Simulation summary

RbSeO3F (space group Pnma, no. 62)
functional: DFT (r2SCAN)
ΔH_f: -1.43 eV atom⁻¹

SmPm5N6 (space group C2/m, no. 12)
functional: DFT (r2SCAN)
ΔH_f: -1.68 eV atom⁻¹

Ag2Rb3Br7 (space group I4/mmm, no. 139)
functional: r2SCAN+rVV10
ΔH_f: -1.20 eV atom⁻¹

AlAu4Ca2Si3 (space group P-4m2, no. 115)
functional: DFT (r2SCAN)
ΔH_f: -0.56 eV atom⁻¹